B20 iron monosilicide; r2SCAN + SOC; orbital moments (spins along [0 1 −0.53], Fe) 0.035 μB; orbital moments (spins along a, Fe) 0.032 μB
intermetallic YAuZn₃ in Cmcm, 197Au Mössbauer spectrum; DFT (r2SCAN); quadrupole splitting (Au) -1.08 mm/s; field gradient Vzz (Au) -9.90 ×10²¹ V/m²; field gradient's asymmetry (Au) 0.39
BaAu4In3 in P4/mmm, 197Au Mössbauer spectrum; DFT (r2SCAN); quadrupole splitting (Au) 0.56 mm/s; field gradient Vzz (Au) 4.76 ×10²¹ V/m²; field gradient's asymmetry (Au) 0.81
intermetallic NiRhIrPd in P4mm; DFT (r2SCAN); Curie Weiss temperature 67 K
intermetallic SrPdAuZn in R3m, 197Au Mössbauer spectrum; DFT (r2SCAN); quadrupole splitting (Au) 2.42 mm/s; field gradient Vzz (Au) 22.8 ×10²¹ V/m²; field gradient's asymmetry (Au) 0.00
β-gallia in C2/m, vacancy-tin pair (V_O–Sn_Ga); DFT (r2SCAN) (remark: Sn_Ga–v_O(+2) is lower with its parts further apart); metastable transition level above valence band (+2/+1) 0.34 eV
C15H9BrCl2O in P-1; r2SCAN+rVV10 shifted to the HSE06 gap; theoretical onset above band gap 0.16 eV
hexagonal zinc metatitanate, native zinc interstitial (Znᵢ), optimal growth conditions for forming the defect; r2SCAN with HSE06 band edges (remark: further charges may be stable); formation energy with Fermi level at valence band top (charge +1) -0.79 eV
SrGe₃S₄ in Pm; DFT (r2SCAN); rms displacement along one axis at 0 K (Sr) 0.044 Å; rms displacement along one axis at 0 K (Ge) 0.048 Å; rms displacement along one axis at 0 K (S) 0.056 Å
P-62m Pd2Si(10-10) on Ibam Ba2ZnAs2(010); r2SCAN+rVV10 with HSE06 band edges (remark: this method failed a lab check: a barrier's change between two metals on one substrate); electron barrier 0.57 eV; hole barrier 0.55 eV
hafnium iridium nitride (Hf₃IrN) in Cmcm; DFT (r2SCAN); field gradient Vzz (Ir) 40.8 ×10²¹ V/m²; field gradient's asymmetry (Ir) 0.52; quadrupole coupling size (Ir) 805 MHz; highest NQR line (Ir) 420 MHz
Ca2Pd3Au4 in Fmmm; DFT (r2SCAN); quadrupole coupling size (Au) 235 MHz; highest NQR line (Au) 123 MHz
lithium calcium osmium oxide (LiCa₃OsO₆) in R3̄c; DFT (r2SCAN); field gradient Vzz (Os) -1.18 ×10²¹ V/m²; field gradient's asymmetry (Os) 0.00; quadrupole coupling size (Os) 24.4 MHz; highest NQR line (Os) 12.2 MHz
intermetallic Nb₃Ru₂Au in P4/mmm, 197Au Mössbauer spectrum; DFT (r2SCAN); quadrupole splitting (Au) -1.14 mm/s; field gradient Vzz (Au) -10.7 ×10²¹ V/m²; field gradient's asymmetry (Au) 0.00
potassium rhodium sulfide (K₂RhS₂) in Immm; r2SCAN shifted to the HSE06 gap; efficiency of an ideal solar cell 0.5 μm thick by direct absorption 30.4 %
intermetallic Sc₂Au₂Zn₁₅ in R3̄m; DFT (r2SCAN); quadrupole coupling size (Au) 36.5 MHz; highest NQR line (Au) 18.3 MHz
PbBi₂Te₄/MoTe₂ heterobilayer; r2SCAN+rVV10 with HSE06 band edges (remark: unreliable, as it has next to no gap); electron barrier from the lower sheet into the upper -1.280 eV
Au₂Bi/InGaAs₂ (001); r2SCAN with HSE06 band edges (remark: this method failed its lab check); electron barrier 0.08 eV; hole barrier 0.44 eV
GeSb₂Te₄ (0001) grown on Ag₂O₃ (110); r2SCAN+rVV10 with HSE06 band edges (remark: this method missed its lab check); conduction offset (film less substrate) 0.02 eV
calcium metavanadate in C2/m, oxygen monovacancy (v_O), 4i position, fractional coordinates 0.09, 0, 0.73; r2SCAN with HSE06 band edges (remark: further charges may be stable); unpaired electrons (charge 0) 2
La3ONS2 in C2/m, F on O's site; r2SCAN with HSE06 band edges (remark: further charges may be stable); transition level above valence band (+1/0) 2.88 eV
CaAuZn11 in C2/m, 197Au Mössbauer spectrum; DFT (r2SCAN); quadrupole splitting (Au) -0.31 mm/s; field gradient Vzz (Au) -2.90 ×10²¹ V/m²; field gradient's asymmetry (Au) 0.35
intermetallic Ba₂AuAl₇ in P4̄m2; DFT (r2SCAN); field gradient Vzz (Au) -10.1 ×10²¹ V/m²; field gradient's asymmetry (Au) 0.00
RbIr2F11 in Ibam, 193Ir Mössbauer spectrum; DFT (r2SCAN); quadrupole splitting (Ir) 0.33 mm/s; field gradient Vzz (Ir) 2.10 ×10²¹ V/m²; field gradient's asymmetry (Ir) 0.22